[optB88-vdW//rev-vdW-DF2] dissociation step *CH₃C(O)₂CHC(CH₃)O → *CH₃C(CH)O + *CH₃C(O)O on the (321) facet of Mo (remark: not checked against measurements): reaction energy at infinite separation of the adsorbed species = -0.45 eV
[rev-vdW-DF2] NH₂NH(ads) → NHNH(ads) + H(ads) on the Ru(0001) surface (remark: not checked against measurements): reaction energy at infinite separation of the adsorbed species = -0.03 eV